Calculated properties

Calculations on a P$_{\mathrm{O}}$ center in rutile SnO$_{2}$ (q = +3, P relaxed into a vacancy–P_i-like complex, phonon–electron scattering omitted, n$_{def}$ = 1 × 10^20 cm^-3, directional avg.) with PBEsol (partly with r2SCAN force constants) + T-matrix and Boltzmann transport (remark: the same calculation in r2SCAN missed its lab check on dopants that give free carriers; the defect's scattering is probably a little low) yield a reduction of the lattice thermal conductivity at 300 K of 56 % and an added thermal resistivity at 300 K of 33 m K/kW. Calculations on a substrate-free Hf$_{0.5}$Zr$_{0.5}$O$_{2}$ film with a thickness of 6 cation layers, cut parallel to the (010) plane of the polar Pca21 crystal (polar axis c, Hf and Zr in alternate planes, 2×1 cell, bare, doped with 2 N for O and 1 O vacancy per 53 Å² cell, dopants in the middle layers) with PBEsol on r2SCAN+rVV10 geometries (remark: not checked against measurements; the doped film is only metastable; includes a rearrangement of a face) yield a solution energy (taking up NH3 and giving off H2O) of 2.484 eV per N and a magnitude of the change on doping in the vacuum-level step of 0.00 eV. With rev-vdW-DF2, we obtain for MoS$_{2}$ (P6$_{3}$/mmc) (2H, uniaxial tensile stress along [10$\bar{1}$0]) (remark: not checked against measurements) an engineering tensile strain at the peak stress of 27.5 %. Calculations on gaseous SiF3O (name: trifluorosiloxy radical) with G0W0@ωB97X-D3(BJ)//ωB97X-D3(BJ) (remark: not checked against measurements) yield a binding energy of occupied level 1 (counted from the highest, with levels of like energy grouped) of 13.9 eV, a binding energy of occupied level 2 (counted from the highest, with levels of like energy grouped) of 14.7 eV, a binding energy of occupied level 3 (counted from the highest, with levels of like energy grouped) of 15.6 eV, a binding energy of occupied level 4 (counted from the highest, with levels of like energy grouped) of 16.2 eV, a binding energy of occupied level 5 (counted from the highest, with levels of like energy grouped) of 16.4 eV and a binding energy of occupied level 6 (counted from the highest, with levels of like energy grouped) of 17.0 eV. With CCSD(T)//ωB97X-D3(BJ), we obtain for the gas-phase reaction e⁻ + SbCl$_{3}$·THF → [SbCl$_{2}$·THF]⁺ + Cl + 2 e⁻ (thf: tetrahydrofuran) (remark: not checked against measurements) a thermochemical threshold energy at 0 K of 9.78 eV. Calculations on an N vacancy with added O near the HfO$_{2}$/GaN(0001) interface (depth 1.5 Å in the GaN, Ga-polar (0001) face against HfO$_{2}$, interface 1) with TASK (remark: one site in one model; a metastable level in HSE06; its depth differs with its charge; the same calculation in HSE06 missed its lab check) yield a transition level above valence band of GaN (0/-1) of 2.51 eV. With harmonic transition-state theory on optB88-vdW//rev-vdW-DF2, we obtain for the reaction Mo(N(CH3)2)3(NH3)* → Mo(HN(CH3)2)(N(CH3)2)2(NH2)* on Mo/N-terminated β-Mo2N(001) (remark: the same calculation in rev-vdW-DF2 missed its lab check on barriers; only an estimate, as no saddle converged; further bonds break past the saddle) a log10 of the forward rate constant in s⁻¹ (200 °C) of 2.1, a log10 of the forward rate constant in s⁻¹ (300 °C) of 4.0, a log10 of the forward rate constant in s⁻¹ (400 °C) of 5.3 and a log10 of the backward rate constant in s⁻¹ (300 °C) of -0.6. Calculations on the reaction Ni(acac)2(g) → Ni(s) + 3 C2H4(g) + 4 CO(g) + H2(g) (acac: acetylacetonate) with RPBE//rev-vdW-DF2 (remark: this method missed its lab check, putting depositions too far uphill) yield an electronic reaction energy of 5.30 eV, a reaction free energy with each gas at 1 bar (200 °C) of -0.63 eV, a reaction free energy with each gas at 1 bar (300 °C) of -1.72 eV and a reaction free energy with each gas at 1 bar (400 °C) of -2.79 eV. With B3LYP-D4/C-PCM, we obtain for the aqueous cleavage of the Ge-O bond of GeH3-OH by HF with H3O⁺ (3 further explicit waters, etchant at 1 mol/L, its parts already together, associative path) (remark: this method missed its lab check) a Gibbs energy rise at 25 °C (between the two points that set ωB97M-V's barrier) of 14.1 kJ/mol. With HSE06 on r2SCAN geometries, we obtain for an O atom (bonded to 2 In and 2 Zn; 3.87 Å from the defect) at an O vacancy (charge +2; the missing O was bonded to 1 In, 1 Ga and 1 Zn; nearest metals In at 2.2 Å, Ga at 2.5 Å, Zn at 2.7 Å, Zn at 2.7 Å and In at 3.5 Å) in a-InGaZnO (In:Ga:Zn = 3:2:1) (remark: such values missed their lab check; a learned potential made the glass) a quadrupole coupling C_Q of ¹⁷O of -3.32 MHz. Calculations on the Be$_{\mathrm{Ga}}$-Vac$_{\mathrm{As}}$ complex in zinc-blende GaAs (F$\bar{4}$3m) (spin-polarized, total moment 0 μB at charge state 0 and 1 μB at charge state -1, not the lowest-energy structure but a metastable one at charge state 0) with DD-r2SCAN (remark: one charge is never the lowest (negative U); other motions may carry the capture; such barriers missed their lab check, and real ones can be far lower) yield a Marcus capture barrier (hole capture at charge -1) of 0.21 eV. Calculations on an O atom (bonded to 1 In and 2 Ga; 3.96 Å from the defect) at interstitial H (charge -1; as a hydroxyl; nearest metals Ga at 2.5 Å, Zn at 2.7 Å, In at 2.7 Å, Ga at 3.0 Å and In at 3.0 Å) in amorphous In-Ga-Zn oxide (In:Ga:Zn = 1:4:1) with r2SCAN meta-GGA (remark: not checked against measurements; a learned potential made the glass; it may ionize in a larger cell; metals trap two of the electrons, and in HSE06 such forms are almost never as stable as charge +1; includes a lasting rearrangement of the glass; without the cell's charged background, about 0.2 eV higher per unit of positive charge; with the core hole its sign may differ) yield an initial-state O 1s binding-energy shift (relative to its element's mean in the defect-free film) of -0.26 eV and an initial-state O 1s binding-energy shift (relative to the same atom without the defect) of -0.07 eV. With DD-PBE0, we obtain for a substitutional chlorine impurity (Cl_O) in amorphous In-Ga-Zn-O of composition In:Ga:Zn = 1:3:6 (at the oxygen site bound to gallium at 1.82 and 1.83 Å and to zinc at 1.98 Å before defect formation) (remark: a learned potential made the glass; not checked against measurements; one site in one model; includes a lasting rearrangement of the glass) a reaction energy of filling the O vacancy (negative if favourable) (from ½Cl2, charge 0 when empty and +1 when filled, Fermi level at the conduction band minimum) of -0.39 eV. With r2SCAN meta-GGA, we obtain for the F$_{\mathrm{C}}$-Ga$_{\mathrm{Si}}$ complex in 4H-SiC (4H, 0 charge state, an Si site coordinated by 4 C (1.89–1.90 Å) and an C site coordinated by 4 Si (1.89 Å)) a Bader charge of C (mean over 2 atoms 3.2 Å from the defect's centre) of -2.70 e, a Bader charge of Si (mean over 2 atoms 3.6 Å from the defect's centre) of 2.77 e, a Bader charge of Si (mean over 2 atoms 3.8 Å from the defect's centre) of 2.78 e, a Bader charge of C (one atom 3.9 Å from the defect's centre) of -2.78 e, a Bader charge of C (one atom 5.2 Å from the defect's centre) of -2.77 e and a Bader charge of Si (one atom 5.4 Å from the defect's centre) of 2.76 e. Calculations on the formation of IrH(CH$_{2}$CHCH$_{2}$)I(CO)$_{2}$ from Ir(CH$_{2}$CHCH$_{2}$)(CO)$_{2}$ and HI by gas-phase oxidative addition with r2SCAN-D4//ωB97X-D3(BJ) (remark: the same calculation in ωB97M-V missed its lab check on transition metals' reaction enthalpies; the path may end in a higher isomer of the product) yield a reaction enthalpy at 298 K of -107.3 kJ/mol. With r2SCAN-D4/SMD//B3LYP-D4, we obtain for SiF$_{2}$(OH)(CH$_{3}$) + S(O)$_{2}$(OH)(OOH) → SiF$_{2}$(OH)(OCH$_{3}$) + H$_{2}$SO$_{4}$ (in water) (solutes in molecular (undissociated) form, 1 M in pure water, implicit solvation only) (remark: checked against only a few measurements) a Gibbs energy of reaction at 25 °C of -326.8 kJ/mol. Calculations on a shorted capacitor of polar (Pca21) Hf0.5Zr0.5O2 (001) between Mo(110) electrodes (8 cation planes thick, ordered alloy, bcc Mo strained to fit the film, single domain, polarization counted from cubic fluorite, with In in place of all the outermost cations and 1/2 O removed for each outermost cation at its top interface, polarized toward the top interface) with PBEsol on r2SCAN+rVV10 geometries (remark: not checked against measurements; an interface reacted) yield a shift of the top interface's electron barrier from the stoichiometric interface's of 0.76 eV. Calculations on gaseous B(CH2SiMe3)Cl2 (name: dichloro(trimethylsilylmethyl)borane) with binary-encounter-Bethe (BEB) theory on G0W0 levels//ωB97X-D3(BJ) (remark: not checked against measurements) yield an electron-impact ionization rate coefficient (Maxwellian electrons, kT = 2 eV) of 4.2e-16 m³/s, an electron-impact ionization rate coefficient (Maxwellian electrons, kT = 3 eV) of 4.1e-15 m³/s, an electron-impact ionization rate coefficient (Maxwellian electrons, kT = 5 eV) of 3e-14 m³/s and an electron-impact ionization rate coefficient (Maxwellian electrons, kT = 10 eV) of 1.7e-13 m³/s. Calculations on (10$\bar{1}$0) cleavage through a layer of substitutional In on Ga sites in GaN (P6$_{3}$mc) (wurtzite, 1.51 In atoms/nm² (1 per 4 primitive surface cells), charge-neutral supercell, cleaved across an interlayer spacing of 1.84 Å, both faces terminated by Ga and N) with PBEsol on rescaled r2SCAN geometries (remark: not checked against measurements) yield a change in the relaxed work of separation per In atom (its segregation energy from the crystal to the new surface, negative if it embrittles) of -0.20 eV, a relative change in the relaxed work of separation (from the pure crystal's) of -1.4 % and a relaxed work of separation (both faces together) of 3.50 J/m². With PBEsol on HSE06 geometries, we obtain for a Mo$_{\mathrm{In}}$ center in bixbyite In$_{2}$O$_{3}$ (Ia$\bar{3}$) (charge +2, spin 1/2, on the In site with 6 O at a mean 2.19 Å, about C2 symmetry, nucleus: In with 6 O at 2.16 to 2.31 Å, 3.82 Å from the atom with the most spin, mean of 2 alike) (remark: rough, as it's sensitive to the k-mesh; the isotropic part lacks core polarization) an isotropic ¹¹⁵In hyperfine coupling a of 6.95 MHz and an axial ¹¹⁵In hyperfine coupling b (A∥ = a + 2b) of 0.59 MHz. With r2SCAN + T-matrix and Boltzmann transport, we obtain for Pt on Ga's site in ZnInGaO4 (R3m) (ordered model, charge -1, Pt relaxed off the site, no free-carrier scattering, 1e20 defects/cm³, averaged over directions) (remark: this method missed its lab check on dopants that give free carriers; the defect's scattering is probably a little low; the real, disordered material conducts heat much less well) a lattice thermal conductivity at 300 K (free paths limited by boundaries to 20 nm) of 4.49 W/(m K), a lattice thermal conductivity at 300 K (free paths limited by boundaries to 100 nm) of 7.07 W/(m K) and a lattice thermal conductivity at 300 K (free paths limited by boundaries to 1000 nm) of 11.3 W/(m K). With HSE06-D3//r2SCAN+rVV10, we obtain for atomic N adsorbed on hydroxylated α-Al2O3(0001), with 5.1 terminal OH and 5.1 bridging OH per nm² (coverage 0.73 per nm², reacted: NH (with H from the surface, on Al and O)) (remark: not checked against measurements; other products may be lower) a reactive adsorption energy from the gas (negative if exothermic) of -1.69 eV. Calculations on the transition state of the gas-phase protolysis GeCl2I2 + HI → GeClI3 + HCl (singlet path) with ωB97X-D3(BJ) yield a H-Cl distance (forming bond) of 1.45 Å and a H-Cl Mayer bond order (forming bond) of 0.59. With PBEsol on r2SCAN+rVV10 geometries, we obtain for a tetragonal P4mm PbZr$_{0.5}$Ti$_{0.5}$O$_{3}$(001) ferroelectric capacitor with Pt(001) electrodes under short-circuit boundary conditions (16 cation planes thick, ending in (Zr,Ti)O2 below and PbO above, ordered alloy, fcc Pt strained to fit the film, abrupt single-domain model, at the bottom electrode) (remark: the same calculation in r2SCAN+rVV10 missed its lab check; includes any change in the interface's bonding) a change in the electron barrier on polarization switching (pointing away from the electrode minus toward it) of 0.50 eV. Calculations on cobalt at a Σ5 (001) twist grain boundary in face-centered cubic copper (on Cu sites, solute coverage 1.56 atoms/nm²) with GGA-PBEsol yield a magnetic moment of the Co solute of 1.53 μB. Calculations on the reaction RhCl3* + Zn* → RhCl2* + ZnCl* on Rh(111) precovered with 15.9 Zn per nm² (1.01 nm² cell) with rev-vdW-DF2 (remark: this method missed its lab check on clean surfaces' barriers; only an estimate, as no saddle converged; a reactant or product has no intact minimum; it binds differently on the clean surface) yield an energy of the transition state less that on the clean surface, both relative to the gas of 4.38 eV. Calculations on the ligand transfer F* + SiCl(CH3)3 → Cl* + SiF(CH3)3, which hands Cl to a top Hf atom (originally bonded to 5 F and 1 O) on a-HfO$_{2}$ with an areal fluorine density of 6.7×10¹⁴ cm⁻² (surface area of 1.19 nm² per cell) with r2SCAN+rVV10 (remark: this method missed its lab check on barriers; a more strongly bound state lies off this path; one patch of a glass that a learned potential made; the barrier may be largely the molecule's release from another site; the surface is metastable, as it has a lower form) yield an overall barrier (largest rise from any state to a later one, desorption included) of 1.01 eV. With RPBE, we obtain for Ir at the (530)[001] Σ17 symmetric tilt GB in bcc Mo (one solute per 0.87 nm² of boundary area) (remark: the same calculation in r2SCAN missed its lab check) a segregation energy from a substitutional site in bulk Mo (negative if bound) (most stable site) of -1.25 eV. With transition-state theory on r2SCAN+rVV10 with PBEsol's prefactor, we obtain for a single Cl adatom on Zr(0001) (remark: this method missed its lab check on barriers; the slab's magnetism may be an artefact) a rate per path of hopping in the easiest direction (25 °C) of 1.4e+08 s⁻¹, a rate per path of hopping in the easiest direction (100 °C) of 1e+09 s⁻¹, a rate per path of hopping in the easiest direction (250 °C) of 1e+10 s⁻¹ and a rate per path of hopping in the easiest direction (400 °C) of 3.5e+10 s⁻¹. Calculations on the reaction NH3(g) → N(surface) + 3/2 H2(g) on initially unpassivated aluminum (100) surface with nitrogen adsorbed to an areal density of 0.8 atoms/nm² (surface area of 1.27 nm² per cell) with r2SCAN+rVV10 (remark: this method missed its lab check; a rebuilt layer, which a real surface needn't reach) yield a mean reaction energy (from zero up to this coverage) of -0.20 eV. With binary-encounter-Bethe (BEB) theory on G0W0 levels//ωB97X-D3(BJ), we obtain for gaseous SbH2(OtBu) (name: (tert-butoxo)dihydridoantimony) (remark: not checked against measurements) a total electron-impact ionization cross section at 70 eV of 18.8 Å², a total electron-impact ionization cross section at 100 eV of 18.2 Å², a total electron-impact ionization cross section at 200 eV of 14.2 Å², a total electron-impact ionization cross section at 500 eV of 8.21 Å² and a total electron-impact ionization cross section at 1000 eV of 4.95 Å². Calculations on the band of the C-H stretch of CH bonded to two C, Ir and Pt (2 modes per cell) at the reacting site after the step Pt(MeCp)Me3 → C9H15Pt* + H* (Pt(MeCp)Me3 dissociates at a C-H bond of the ring's methyl) on clean Ir(111) (in-plane cell area of 1.0 nm²) with GGA-PBEsol (remark: the product may have lower forms) yield a mean length of the stretching bonds of 1.096 Å.